r2SCAN predicts that the tetragonal MnPd4(121) surface in I4/m has a surface formation energy of 1.50 J m⁻².